Crystal  System  Method  Remark  (+2/0) charge transition level above the VBM of amorphous ZrO₂ [eV]  Depth of the (+2/0) defect level below the conduction band edge of amorphous ZrO₂ [eV]  (+2/0) charge transition level above the VBM of amorphous Al₂O₃ [eV]  Depth of the (+2/0) defect level below the conduction band edge of amorphous Al₂O₃ [eV]
interstitial O near the interface of amorphous ZrO2 on amorphous Al2O3  5.3 Å into the amorphous ZrO2 from interface 1, bonded to 3 Zr at charge +2, bonded to 3 Zr at charge -2  HSE06  one site in one model; the glass itself may hold the carrier; the defect moves or rebonds away from this site; not converged with the cell's size; its depth differs with its charge; this method missed its lab check  0.70  4.36  0.73  4.71